Calculated properties

| Formula | Functional | Energy relative to the starting structure [eV] |
|---|---|---|
| Si: the Si(001) surface with 1 B and 1 C added, structure bf6501 | PBEsol | -1.85 |